DFT results

HSE06 run on delafossite silver nickel oxide (R-3m, No. 166) finished: net magnetic moment μ = 0.2 Bohr magnetons per atom
HSEsol run on MnIr4 (I4/m) (remark: not the ground state) finished: net magnetic moment μ = 0.8 Bohr magnetons per atom
r²SCAN run on monoclinic FeCaO₂Cl (C2/m, No. 12) (remark: not the ground state) finished: net magnetic moment μ = 1.0 Bohr magnetons per atom
r²SCAN run on Dy2AuAl6Si4 (R-3m) (remark: not the ground state) finished: net magnetic moment μ = 0.7 Bohr magnetons per atom
PBEsol+SOC run on TmZnSn2 (P4/nmm) finished: net magnetic moment μ = 0.3 Bohr magnetons per atom
r²SCAN run on tetragonal Cr₂Rh₃Zn intermetallic (P4/mmm, No. 123) finished: net magnetic moment μ = 1.0 Bohr magnetons per atom
PBEsol run on orthorhombic VTaRuTiO₈ (Imm2, No. 44) finished: net magnetic moment μ = 0.0 Bohr magnetons per atom
TASK run on monoclinic molybdenum(IV) bromide (MoBr₄) (C2/m, No. 12) finished: net magnetic moment μ = 0.2 Bohr magnetons per atom
PBEsol run on RhPt5, (100) film, about 10 Å thick, with Ni for the outermost Pt finished: net magnetic moment μ = 0.5 Bohr magnetons per atom
LDA run on Fe₂Co₃ intermetallic, (0001) thin film, parent-cubic {111} orientation, with a thickness of about 8 Å finished: net magnetic moment μ = 2.1 Bohr magnetons per atom
AM05 run on orthorhombic MnFe₄ intermetallic (Fmmm, No. 69), (010) surface, 5.9 Å thick (remark: doubtful) finished: net magnetic moment μ = 2.1 Bohr magnetons per atom
mBEEF run on tetragonal neodymium rhodium silicide NdRhSi₃ (I4mm, No. 107) finished: net magnetic moment μ = 0.6 Bohr magnetons per atom